Computed values

DFT (LDA) run on SbP [Aem2, #39], 2D form, thickness of 2 layers (remark: doubtful) finished: electron work function = 4.25 eV
DFT (PBEsol) run on TaCr2 [P63/mmc], (10-10) surface, 8.4 Å film (remark: doubtful) finished: electron work function = 4.36 eV
vdW-DF run on LuReNiAl [F-43m], (110) surface, 8.9 Å film finished: electron work function = 2.84 eV
DFT (PBE) run on eta-AuSn4 [Ccce, #68], (0 0 1) slab, 9.8 Å thick layer finished: electron work function = 4.30 eV
DFT (PBEsol) run on MnFe [P4/mmm, #123], (1 1 0) slab, 6.9 Å thick layer (remark: doubtful) finished: electron work function = 4.86 eV
DFT (r2SCAN) run on ZrSi2 [Fddd, #70], (0 0 1) slab, 11.2 Å thick layer finished: electron work function = 3.31 eV; vs experiment: ZrSi2 (Cmcm): work function = 3.95 eV
DFT (PBE) run on TiPtSi2, (010)-oriented slab, ≈11-Å-thick layer with the outermost Si substituted by Al, indices in the ordered crystal's lattice basis finished: electron work function = 4.06 eV
DFT (PBE) run on AuPdSn2 [P-3m1, #164], (11-20) slab, 6.3 Å thick layer finished: electron work function = 4.16 eV
DFT (LDA) run on Ni2GeSi [Pmn2_1, #31], (0 1 0) slab, 10.8 Å thick layer finished: electron work function = 4.92 eV
DFT (PBE) run on bcc In, (0 0 1) slab, 5.7 Å thick layer finished: electron work function = 4.03 eV; vs experiment: In (phase not stated): work function = 4.12 eV (polycrystal or average over low-index faces)
DFT (PBEsol) run on Ca2Y2CAs2 [P-6m2], (11-20) surface, 6.2 Å film finished: electron work function = 3.55 eV
DFT (PBE) run on WMoS4, substitutional gallium impurity at the tungsten site (Ga_W) in a sheet, x_Ga = 16.7% finished: electron work function = 5.50 eV